Simulation summary

F⁻ attack on a Si(SiH3)2(OH)-GeH3 cluster representing SiGe with Si–Ge bond rupture in aqueous medium, plus 3 explicit H2O, etchant conc. 1 M, proceeding associatively by r2SCAN-D4/SMD//B3LYP-D4 (remark: this method missed its lab check; no saddle was found, so a constrained structure stands in for it) => Gibbs energy of the second transition state relative to the separated reactants (Si-Ge breaks, 25 °C) 25.5 kJ/mol
NH3-assisted hydrolysis of the Si–N bond in the silicon oxynitride cluster model Si(OSiH3)(NH2)2-NHSiH3 in aqueous solution, plus 3 explicit H2O, etchant conc. 1 M, proceeding associatively by LC-ωPBE-D3(BJ)/SMD//B3LYP-D4 (remark: this method missed its lab check; in ωB97M-V/SMD it lies below a neighboring minimum, so is no barrier from that side) => Gibbs energy of the second transition state relative to the separated reactants (H transfer, 25 °C) 40.9 kJ/mol, Gibbs energy of the third transition state relative to the separated reactants (H transfer, 25 °C) 36.5 kJ/mol, Gibbs energy of the fifth transition state relative to the separated reactants (H transfer, 25 °C) 32.4 kJ/mol
the aqueous cleavage of the Ge-Si bond of Ge(OH)2-Si on an edge of a ten-atom cage cut from silicon and capped with H, as on a (100) face, with Si elsewhere (a cluster model of SiGe) by F⁻, 3 further explicit waters, etchant at 1 mol/L, associative path by r2SCAN-D4/SMD//B3LYP-D4 (remark: this method missed its lab check; no saddle was found, so a constrained structure stands in for it) => Gibbs energy of the second transition state relative to the separated reactants (Ge-Si breaks, 25 °C) 94.4 kJ/mol